crystal & space group & case & theory & remark & result \\
\hline
hexagonal perovskite barium nickelate & - & - & r2SCAN meta-GGA & - & net spin moment 0.0 μ_B/atom \\
In$_{2}$W$_{2}$O$_{5}$ & P2$_{1}$/c & - & r2SCAN+rVV10 & - & E$_{f}$ -1.7 eV/atom \\
CoSbF6 & P-1 & - & r2SCAN+U+rVV10 & - & calculated bandgap energy 0.3 eV \\
Y$_{3}$SbO$_{6}$ & I2$_{1}$3 & - & r2SCAN meta-GGA & - & bulk elastic modulus 118 GPa \\
Zn$_{3}$Sb$_{2}$P$_{4}$ & P2$_{1}$/c & - & r2SCAN+rVV10 & - & calculated bandgap energy 1.0 eV \\
Na$_{4}$Li$_{7}$Cu$_{3}$SnTe$_{9}$ & C222$_{1}$ & - & HSEsol & - & atomic volume 24 Å3/atom \\
CuCoSe2 & P-42m & - & r2SCAN meta-GGA & - & volumetric mass density 5.68 g/cm³; decomposition energy ΔE$_{d}$ (compound minus competing phases) 68 meV atom⁻¹; cohesion energy 3.67 eV/atom; DOS at the Fermi level 0.06 per eV per atom \\
Ga$_{2}$SiO$_{5}$ & P321 & - & r2SCAN meta-GGA & - & atomic volume 12 Å3/atom \\
ScNbMoO$_{7}$ & Cm & - & r2SCAN meta-GGA & - & E$_{f}$ -2.8 eV/atom \\
Cu2BeO3 & I-4m2 & - & r2SCAN+U & - & energy gain of noncollinear order over the lowest collinear state 1.0 meV per magnetic atom; non-collinear energy gain ΔE at fixed cell and atomic positions 1.5 meV per magnetic atom; noncoplanar energy gain ΔE vs. the lowest collinear or coplanar spin arrangement 0.0 meV per magnetic atom; energy gain of the lowest magnetic state found (collinear or noncollinear) over the trial's own order 1.9 meV per magnetic atom; angle between the closest noncollinear magnetic moments 60 deg; net moment per magnetic atom from an unconstrained noncollinear calculation 0.00 μ_B \\
CoNiIr$_{3}$In$_{2}$ & P1 & - & r2SCAN meta-GGA & the magnetic order is undecided & net spin moment 0.5 μ_B/atom \\
BaCrS$_{3}$(011) surface & Immm & - & r2SCAN meta-GGA & - & surface energy γ 0.2 J m-2 \\
Nb2Mn3Te & C2 & - & r2SCAN meta-GGA & - & bulk elastic modulus 126 GPa \\
SnGe2Si & I-42d & - & r2SCAN meta-GGA & - & E$_{f}$ 0.0 eV/atom \\
Pt$_{8}$ReO$_{4}$(PO$_{4}$)(SO$_{4}$)$_{6}$ & P2 & - & r2SCAN meta-GGA & - & atomic volume 14 Å3/atom \\
Ba2NiO4 & I4/mmm & - & r2SCAN meta-GGA & - & occupied O p-band center -1.81 eV \\
Ti$_{15}$CrC$_{8}$ & R3m & - & GGA-PBEsol & - & bulk elastic modulus 146 GPa \\
BaCaBe$_{4}$P$_{4}$ & Cmmm & - & HSE06 hybrid DFT & - & calculated bandgap energy 1.2 eV \\
Zr$_{2}$Si$_{7}$ & C2/m & - & r2SCAN meta-GGA & - & net spin moment 0.0 μ_B/atom \\
Ga$_{3}$Bi$_{5}$ & C2/m & - & r2SCAN+rVV10 & - & E$_{f}$ 0.0 eV/atom \\
HfAuGa & Pnma & - & r2SCAN meta-GGA & - & volumetric mass density 13.97 g/cm³; decomposition energy ΔE$_{d}$ (compound minus competing phases) 30 meV atom⁻¹; cohesion energy 4.76 eV/atom; DOS at the Fermi level 0.10 per eV per atom \\
Fe$_{2}$OsO$_{6}$ & Pbcn & - & r2SCAN+U & - & bulk elastic modulus 204 GPa \\
Co$_{2}$B$_{2}$O$_{3}$Se$_{3}$ & P$\bar{3}$c1 & - & r2SCAN+rVV10 & - & maximum local magnetic moment 1.89 μ_B; magnetisation μ$_{0M}$ 0.00 T; magnitude of the spin polarisation P at the Fermi energy 0.00 %; energy of the lowest non-ferromagnetic order relative to the ferromagnetic state -74 meV per magnetic atom \\
CrSn$_{3}$P$_{4}$ & P$\bar{3}$ & - & r2SCAN+rVV10 & - & E$_{f}$ -0.1 eV/atom \\
Ba$_{2}$Ni$_{2}$PdO$_{5}$ & I$\bar{4}$m2 & - & r2SCAN meta-GGA & - & E$_{f}$ -1.6 eV/atom \\
LiNiO$_{2}$ & I4$_{1}$/amd & - & HSE06 hybrid DFT & - & average altermagnetic spin splitting (HSE06) 0.025 eV \\
LiLaV$_{2}$O$_{6}$ & Cmmm & - & r2SCAN meta-GGA & - & maximum local magnetic moment 0.70 μ_B; magnetisation μ$_{0M}$ 0.00 T; magnitude of the spin polarisation P at the Fermi energy 0.00 %; energy of the lowest non-ferromagnetic order relative to the ferromagnetic state -14 meV per magnetic atom \\
Ni$_{2}$VSi & P6$_{3}$/mmc & - & r2SCAN meta-GGA & - & net spin moment 0.0 μ_B/atom \\
Ti$_{5}$Co$_{2}$GaC$_{5}$ & P4/mmm & double counting: fixed, bands: r2scan, kelvin: 600 & r2SCAN+DMFT at 600 K with a fixed double counting, paramagnetic & - & DMFT-calculated electronic gap of the paramagnet 0.0 eV; DMFT mass renormalization 1.50; DMFT-calculated electronic heat capacity coefficient per f.u. 15.8 mJ/(mol K²); DMFT long-time local moment along one axis in the paramagnetic state, maximum over sites 0.33 μ_B; largest instantaneous local magnetic moment along one axis from DMFT 1.49 μ_B \\
NiWN2 & P63/mmc & - & r2SCAN meta-GGA & - & shear modulus 160.4 GPa; elastic modulus 408 GPa \\
MgIrAs$_{2}$Se$_{6}$ & P2$_{1}$ & - & r2SCAN+rVV10 & - & volumetric mass density 6.49 g/cm³; decomposition energy ΔE$_{d}$ (compound minus competing phases) 77 meV atom⁻¹; cohesion energy 3.62 eV/atom \\
NiAlTaO$_{6}$ & P2/c & - & r2SCAN+U & - & E$_{f}$ -2.4 eV/atom \\